Calculated properties

| Compound | Space group | System | Functional | Remark | Result |
|---|---|---|---|---|---|
| tetragonal (P42/nmc) Hf0.5Zr0.5O2 co-doped with La on 12.5% and Si on 6.25% of the cation sites, with compensating vacancies on 3.12% of the O sites | - | zero pressure, one Hf13Zr13La4Si2O62 SQS | DFT (PBEsol) | not checked against measurements; the tetragonal cell is distorted, and is tetragonal only on average | mean optical permittivity 5.08 |
| amorphous HfO2 film surface with an areal OH density of 6.7/nm² | - | reaction O-H* + MoCl5 → O-MoCl4* + HCl, 1.19 nm² of surface per supercell | r2SCAN+rVV10 | one patch of a glass that a learned potential made; other bonds change too | length of the new Mo-O bond in the product 1.71 Å |
| a-InGaZnO4 model prepared by cooling at 270 K/ps | - | Ga atom (bonded to 4 O; 2.22 Å from the defect) at interstitial H (charge -1; as a hydroxyl; nearest metals Ga at 2.2 Å, Ga at 2.3 Å, Ga at 2.6 Å, Zn at 2.7 Å and Ga at 2.8 Å) | LAK on r2SCAN geometries | such values missed their lab check; a learned potential made the glass; metals trap two of the electrons, and in HSE06 such forms are almost never as stable as charge +1; includes a lasting rearrangement of the glass | quadrupole coupling C_Q of ⁷¹Ga 10.5 MHz |
| gaseous CF3CN⁻ | - | doublet, anion of: trifluoroacetonitrile | ωB97X-D3(BJ) | - | zero-point energy 0.546 eV; lowest harmonic wavenumber 75 cm-1; highest harmonic wavenumber 1848 cm-1 |
| amorphous SiO2 surface model (OH coverage = 4.1 nm⁻²) | - | band of the O-H stretch of hydrogen-bonded OH bonded to Si (the higher in wavenumber of 2 such; one mode per cell) at the reacting site before the step O-H* + SiH3(NiPr2) → O-SiH3* + HNiPr2, computational cell 1.5 nm² in area | r2SCAN+rVV10 | one small patch, and a learned potential made the glass | mean length of the stretching bonds 0.972 Å; Cartesian force constant between the bond's two atoms (along the bond) 44.3 eV/Å²; hydrogen-bond length from H to O 1.89 Å |
| SiH2CH3(a) → SiHCH3(a) + H(a) on the Mo(110) facet | - | - | rev-vdW-DF2 | - | Si-H distance in the transition state (breaking bond) 1.91 Å; magnitude of the transition state's imaginary frequency (rigid slab) 242 cm-1; net Bader charge on the adsorbate in the transition state -0.56 e; zero-point correction to the forward barrier -0.05 eV |
| B substituting for one Cu atom at a depth of 2.1 Å in Cu(111) | - | - | RPBE on rescaled rev-vdW-DF2 geometries | the same calculation in rev-vdW-DF2 missed its lab check on pure metals | substitution energy (B taken from gaseous BH3 minus 3/2 H2, Cu returned to solid Cu) 0.99 eV; segregation energy (from the like site 4.1 Å deep, negative if this site is favored) -0.07 eV |
| H2S adsorbed on the (0001) face of β-Si3N4 carrying 6.0 × 10¹⁴ cm⁻² OH and 6.0 × 10¹⁴ cm⁻² NH | - | molecular adsorption, coverage 0.67 nm⁻² | CCSD(T)-corrected RPA+rSE//r2SCAN+rVV10 | not checked against measurements; the surface is metastable, as it has a lower form | adsorption energy (negative if bound) -0.30 eV |
| HfZrO4 | Pc | La on Hf's site, polar orthorhombic phase, Hf and Zr in alternate (001) planes, charge 0, spin 1/2, about C1 symmetry, nucleus: O with 1 Hf at 2.02 Å, 1 Zr at 2.15 Å, 1 O at 2.28 Å and 1 La at 2.51 Å, 2.28 Å from the atom with the most spin | HSE06 hybrid DFT | a lower, rearranged state exists; the defect's images may have set the spin's place | net p spin on the atom (in its PAW sphere) 0.336 electrons |
| gas-phase abstraction TiCpCl3 + CH3 → TiCpCl2 + CH3Cl | - | - | transition-state theory with Eckart tunneling on PW6B95-D3(BJ)//ωB97X-D3(BJ) | not checked against measurements | log10 of the rate constant in cm³ molecule⁻¹ s⁻¹ (100 °C, high-pressure limit) -17.5; log10 of the rate constant in cm³ molecule⁻¹ s⁻¹ (200 °C, high-pressure limit) -16.7; log10 of the rate constant in cm³ molecule⁻¹ s⁻¹ (300 °C, high-pressure limit) -16.1; log10 of the rate constant in cm³ molecule⁻¹ s⁻¹ (400 °C, high-pressure limit) -15.7 |
| ZrO2 with the monoclinic P21/c structure, Pb acceptors on 6.25% of the cation sublattice, O-site vacancies (3.12%) providing charge compensation | - | zero pressure, one Zr30Pb2O62 SQS | r2SCAN+rVV10 | not checked against measurements | mean optical permittivity 5.02 |
| corundum (aluminium oxide) | - | Cu-on-Al substitution, charge +1, spin 1/2, about C1 symmetry, nucleus: O with 3 Al at 1.88 to 1.98 Å and 1 Cu at 1.99 Å, 1.99 Å from the atom with the most spin | HSE06 hybrid DFT | - | net p spin on the atom (in its PAW sphere) 0.154 electrons |